Simulation summary

Task: estimate the HISS result for CdZn3Pb2O8 [R-3m].
Answer: calculated min. direct gap 1.522 eV

Q: What does HSE06 give for trigonal In2PAs [#156]?
A: The calculated min. direct gap is 0.825 eV.